First-principles data

1. zincblende InP (F4̄3m), P antisite on the In site adjacent to a Cd-on-In substitution, q = -1, point group C1: r²SCAN mean P–P distance (defect P to 3 neighbours, 64-site cell, 1 k-point) 2.255 Å, total spin moment m_spin 0 Bohr magnetons